compound & symmetry & case & functional & result \\
\hline
Ta4C3 & R3m & - & r2SCAN & cell volume per atom 12.3 Å3/atom \\
Zr$_{4}$Pt$_{13}$Au$_{3}$ & C2/m, No. 12 & (001) face & r2SCAN & electron work function 5.01 eV \\